DFT results

According to r2SCAN, monoclinic TaNbMo2Ir4Si4 in Pm (remark: doubtful) has an energy relative to the composition-weighted average of TaMoIr2Si2 and NbMoIr2Si2 in their Pmc21 forms of -0.085 meV atom⁻¹.